Calculated properties

We ran PBEsol on iridium incorporated on the cobalt sublattice (site 2 of 3) in Co3Lu in C2/m, No. 12 (1 out of 27) and found that its electronic DOS in a window of about ±0.4 eV centered on the Fermi energy is 1.299 states/eV per atom, its spin polarization ratio near the Fermi energy is -53.93 %, its net μ_spin per cell is 31.09 Bohr magnetons and its maximum atom-resolved spin moment is 1.524 Bohr magnetons.
When cadmium incorporated on the silver sublattice (next to 8 Ag and 4 Au) in Ag2Au in Fddd, No. 70 (1 out of 16) is calculated with r2SCAN, the substitutional energy is -0.32 eV.
When SnGe2 in I41/amd, No. 141 is calculated with r2SCAN+SOC (remark: doubtful: it includes the strain energy of another functional's geometry), the ΔE_f is 0.05 eV per atom.
When a neutral B interstitial in Pt3Cu4 in R3 (28-atom cell) is calculated with r2SCAN+SOC, the electronic DOS in a window of about ±0.4 eV centered on the Fermi energy is 0.494 states/eV per atom.